4H-silicon carbide, (N_i + Ti_Si) complex, charge-state-specific ground-state geometry
functional: HSE
remark: not checked against measurements
relaxation volume at charge -1, Fermi level at the top of the valence band: 16.6 Å^3
relaxation volume of the defect with charge -1, electron chemical potential at the CBM: 16.2 Å^3
change in formation energy per unit tensile biaxial strain in the (001) plane for charge state -1 with the Fermi level at the valence band maximum: -241 meV/%
minimum ∂E_form/∂ε over orientations, uniaxial tension along [100] with lateral relaxation, charge state -1, Fermi level at Ev: -122 meV/%
maximum strain derivative of the defect formation energy over orientations, uniaxial tension along [100], charge state -1, Fermi level at the VBM: -42 meV/%

disilicon dinitride oxide (space group Cmc2_1), (H_i + Al_Si) complex, charge-state-specific ground-state geometry
functional: HSEsol
remark: not checked against measurements
Ω_rel at q = 0: 4.0 Å^3
rate of change of formation energy with (001) in-plane biaxial tensile strain at charge 0: -61 meV/%
∂E_form/∂ε for [100] uniaxial loading with free lateral relaxation, tensile strain positive, charge 0: -30 meV/%

molybdenum (space group Im-3m), I at a vacancy trap site, iodine with 14 Mo in its first coordination shell
functional: r²SCAN
remark: rough, from a coarse k-mesh
relaxation volume ΔV_rel: 3.7 Å^3

cubic Y2O3 (space group Ia-3), Al on Y's site next to interstitial O, in its lowest form at each charge
functional: r²SCAN
remark: not checked against measurements
relaxation volume at charge -2, Fermi level at the top of the valence band: 6.4 Å^3
relaxation volume of the defect with charge -2, electron chemical potential at the CBM: -2.3 Å^3
(dE_f/dε_∥)_min over orientations, (001) biaxial strain, tension positive, q = -2, EF = E_VBM: -83 meV/%
maximum dE_f/dε over defect orientations for biaxial tensile strain in the (001) plane, q = -2, EF at the VBM: -41 meV/%
minimum ∂E_form/∂ε over orientations, uniaxial tension along [110] with lateral relaxation, charge state -2, Fermi level at Ev: -91 meV/%
maximum strain derivative of the defect formation energy over orientations, uniaxial tension along [110], charge state -2, Fermi level at the VBM: 45 meV/%

α-alumina, (V_O + Y_Al) complex, charge-state-specific ground-state geometry
functional: DD-r2SCAN
remark: not checked against measurements
Ω_rel at q = 0: 9.3 Å^3
rate of change of formation energy with (001) in-plane biaxial tensile strain at charge 0: -359 meV/%
lowest slope of formation energy vs. tensile strain among defect orientations, uniaxial stress along [100], charge 0: -132 meV/%
strain sensitivity of the defect formation energy under [100] uniaxial tensile stress, signed maximum over orientations (q = 0): -121 meV/%

zinc-blende cadmium telluride, (H_i + V_Cd) complex, charge-state-specific ground-state geometry
functional: HSE
remark: not checked against measurements
relaxation volume at charge +1, Fermi level at the top of the valence band: 12.5 Å^3
relaxation volume of the defect with charge +1, electron chemical potential at the CBM: 26.2 Å^3
(dE_f/dε_∥)_min over orientations, (001) biaxial strain, tension positive, q = +1, EF = E_VBM: -50 meV/%
maximum dE_f/dε over defect orientations for biaxial tensile strain in the (001) plane, q = +1, EF at the VBM: 35 meV/%
minimum ∂E_form/∂ε over orientations, uniaxial tension along [110] with lateral relaxation, charge state +1, Fermi level at Ev: -28 meV/%
maximum strain derivative of the defect formation energy over orientations, uniaxial tension along [110], charge state +1, Fermi level at the VBM: 28 meV/%

wurtzite aluminum nitride (space group P6_3mc), (Mg_Al + Be_Al) complex, charge-state-specific ground-state geometry
functional: DD-r2SCAN
remark: not checked against measurements
Ω_rel at q = 0: 4.0 Å^3
rate of change of formation energy with (001) in-plane biaxial tensile strain at charge 0: -45 meV/%
lowest slope of formation energy vs. tensile strain among defect orientations, uniaxial stress along [100], charge 0: -34 meV/%
strain sensitivity of the defect formation energy under [100] uniaxial tensile stress, signed maximum over orientations (q = 0): 4 meV/%

hafnium nitride (space group Fm-3m), point defect Br_i, ground-state configuration, Br substitutes on the N sublattice and kicks the N atom out, 4 N + 6 Hf nearest neighbours, N atoms displaced from ideal positions
functional: r²SCAN
remark: rough, from a coarse k-mesh
relaxation volume ΔV_rel: 28.1 Å^3

β-gallium oxide (space group C2/m), (S_O + Li_Ga) complex, charge-state-specific ground-state geometry
functional: HSE
remark: not checked against measurements
relaxation volume at charge +2, Fermi level at the top of the valence band: 13.0 Å^3
relaxation volume of the defect with charge +2, electron chemical potential at the CBM: 27.8 Å^3
change in formation energy per unit tensile biaxial strain in the (001) plane for charge state +2 with the Fermi level at the valence band maximum: -35 meV/%
rate of change of formation energy with axial tensile strain, stress applied along [100] only, charge +2, electron chemical potential at the valence band maximum: 80 meV/%

monoclinic hafnium oxide, (Nb_Hf + Mg_Hf) complex, charge-state-specific ground-state geometry
functional: r²SCAN
remark: not checked against measurements
relaxation volume at charge -2, Fermi level at the top of the valence band: 1.8 Å^3
relaxation volume of the defect with charge -2, electron chemical potential at the CBM: 0.1 Å^3

zinc-blende gallium phosphide, (V_Ga + Mg_Ga) complex, charge-state-specific ground-state geometry
functional: r²SCAN
remark: not checked against measurements
relaxation volume at charge -2, Fermi level at the top of the valence band: -13.1 Å^3
relaxation volume of the defect with charge -2, electron chemical potential at the CBM: -7.0 Å^3
(dE_f/dε_∥)_min over orientations, (001) biaxial strain, tension positive, q = -2, EF = E_VBM: 18 meV/%
maximum dE_f/dε over defect orientations for biaxial tensile strain in the (001) plane, q = -2, EF at the VBM: 211 meV/%
minimum ∂E_form/∂ε over orientations, uniaxial tension along [110] with lateral relaxation, charge state -2, Fermi level at Ev: -15 meV/%
maximum strain derivative of the defect formation energy over orientations, uniaxial tension along [110], charge state -2, Fermi level at the VBM: 223 meV/%

zinc-blende SiGe, point defect Fe_Si, ordered phase of the alloy, minimum-energy defect configuration at each q
functional: HSE
remark: not checked against measurements
relaxation volume at charge -1, Fermi level at the top of the valence band: 4.0 Å^3
relaxation volume of the defect with charge -1, electron chemical potential at the CBM: 6.8 Å^3
change in formation energy per unit tensile biaxial strain in the (001) plane for charge state -1 with the Fermi level at the valence band maximum: -27 meV/%
rate of change of formation energy with axial tensile strain, stress applied along [110] only, charge -1, electron chemical potential at the valence band maximum: -13 meV/%

HfSiO4 (space group I41/amd), Al on Si's site next to Si on Hf's site, in its lowest form at each charge
functional: r²SCAN
remark: not checked against measurements
relaxation volume at charge -1, Fermi level at the top of the valence band: -3.1 Å^3
relaxation volume of the defect with charge -1, electron chemical potential at the CBM: -7.0 Å^3
change in formation energy per unit tensile biaxial strain in the (001) plane for charge state -1 with the Fermi level at the valence band maximum: 298 meV/%
minimum ∂E_form/∂ε over orientations, uniaxial tension along [100] with lateral relaxation, charge state -1, Fermi level at Ev: 106 meV/%
maximum strain derivative of the defect formation energy over orientations, uniaxial tension along [100], charge state -1, Fermi level at the VBM: 177 meV/%

tantalum (space group P4_2/mnm), point defect B_i, B at its preferred site, with 7 Ta in its coordination shell
functional: r²SCAN
remark: rough, from a coarse k-mesh
relaxation volume ΔV_rel: 7.4 Å^3

wurtzite gallium nitride, (F_i + Fe_Ga) complex, charge-state-specific ground-state geometry
functional: HSE
remark: not checked against measurements
relaxation volume at charge -1, Fermi level at the top of the valence band: 9.3 Å^3
relaxation volume of the defect with charge -1, electron chemical potential at the CBM: 3.2 Å^3
change in formation energy per unit tensile biaxial strain in the (001) plane for charge state -1 with the Fermi level at the valence band maximum: -155 meV/%
minimum ∂E_form/∂ε over orientations, uniaxial tension along [100] with lateral relaxation, charge state -1, Fermi level at Ev: -53 meV/%
maximum strain derivative of the defect formation energy over orientations, uniaxial tension along [100], charge state -1, Fermi level at the VBM: -51 meV/%

A-lanthanum oxide, (Zr_La + F_O) complex, charge-state-specific ground-state geometry
functional: DD-r2SCAN
remark: not checked against measurements
relaxation volume at charge +1, Fermi level at the top of the valence band: -2.5 Å^3
relaxation volume of the defect with charge +1, electron chemical potential at the CBM: -2.0 Å^3

germanium-I, (In_Ge + As_Ge) complex, charge-state-specific ground-state geometry
functional: DD-r2SCAN
Ω_rel at q = 0: 12.0 Å^3
rate of change of formation energy with (001) in-plane biaxial tensile strain at charge 0: -72 meV/%
lowest slope of formation energy vs. tensile strain among defect orientations, uniaxial stress along [110], charge 0: -37 meV/%
strain sensitivity of the defect formation energy under [110] uniaxial tensile stress, signed maximum over orientations (q = 0): -33 meV/%

quartz-type germanium dioxide, point defect Sn_i, ground-state configuration along the migration path
functional: HSE
remark: depends on the cell's size; a rival form or path lies close; not checked against measurements
relaxation volume at charge +4, Fermi level at the top of the valence band: -32.0 Å^3
relaxation volume of the defect with charge +4, electron chemical potential at the CBM: 3.9 Å^3

quartz (silica) (space group P3_221), (Cu_i + Mg_Si) complex, charge-state-specific ground-state geometry
functional: DD-r2SCAN
remark: not checked against measurements
relaxation volume at charge -1, Fermi level at the top of the valence band: 29.9 Å^3
relaxation volume of the defect with charge -1, electron chemical potential at the CBM: 9.2 Å^3
change in formation energy per unit tensile biaxial strain in the (001) plane for charge state -1 with the Fermi level at the valence band maximum: -153 meV/%
minimum ∂E_form/∂ε over orientations, uniaxial tension along [100] with lateral relaxation, charge state -1, Fermi level at Ev: -97 meV/%
maximum strain derivative of the defect formation energy over orientations, uniaxial tension along [100], charge state -1, Fermi level at the VBM: -15 meV/%

HZO (space group Pc), (Mg_Hf + La_Hf) complex, ordered phase of the alloy, minimum-energy defect configuration at each q
functional: r²SCAN
remark: the pair may not be bound; not checked against measurements
relaxation volume at charge -3, Fermi level at the top of the valence band: 16.5 Å^3
relaxation volume of the defect with charge -3, electron chemical potential at the CBM: 10.2 Å^3
change in formation energy per unit tensile biaxial strain in the (001) plane for charge state -3 with the Fermi level at the valence band maximum: -259 meV/%
rate of change of formation energy with axial tensile strain, stress applied along [100] only, charge -3, electron chemical potential at the valence band maximum: -1 meV/%

zinc-blende gallium arsenide, (Sn_Ga + S_As) complex, charge-state-specific ground-state geometry
functional: HSE
Ω_rel at q = 0: 11.0 Å^3
rate of change of formation energy with (001) in-plane biaxial tensile strain at charge 0: -57 meV/%
lowest slope of formation energy vs. tensile strain among defect orientations, uniaxial stress along [110], charge 0: -68 meV/%
strain sensitivity of the defect formation energy under [110] uniaxial tensile stress, signed maximum over orientations (q = 0): 12 meV/%

monoclinic ZrO2 (space group P21/c), Ta on Zr's site next to Y on Zr's site, in its lowest form at each charge
functional: HSEsol
remark: not checked against measurements
relaxation volume at charge +1, Fermi level at the top of the valence band: 1.0 Å^3
relaxation volume of the defect with charge +1, electron chemical potential at the CBM: 2.1 Å^3

CuAu-type InGaAs2, point defect Os_Ga, ordered phase of the alloy, minimum-energy defect configuration at each q
functional: HSE
remark: not checked against measurements
relaxation volume at charge +1, Fermi level at the top of the valence band: -2.4 Å^3
relaxation volume of the defect with charge +1, electron chemical potential at the CBM: 14.2 Å^3
change in formation energy per unit tensile biaxial strain in the (001) plane for charge state +1 with the Fermi level at the valence band maximum: -19 meV/%
strain derivative of the defect formation energy, dE_f/dε, for uniaxial tensile stress along [100] (tetragonal cell axes), q = +1, EF at the VBM: -9 meV/%

zinc-blende indium phosphide (space group F-43m), (S_P + P_In) complex, charge-state-specific ground-state geometry
functional: HSE
relaxation volume at charge +1, Fermi level at the top of the valence band: -6.0 Å^3
relaxation volume of the defect with charge +1, electron chemical potential at the CBM: 8.2 Å^3
change in formation energy per unit tensile biaxial strain in the (001) plane for charge state +1 with the Fermi level at the valence band maximum: 24 meV/%
minimum ∂E_form/∂ε over orientations, uniaxial tension along [110] with lateral relaxation, charge state +1, Fermi level at Ev: -47 meV/%
maximum strain derivative of the defect formation energy over orientations, uniaxial tension along [110], charge state +1, Fermi level at the VBM: 71 meV/%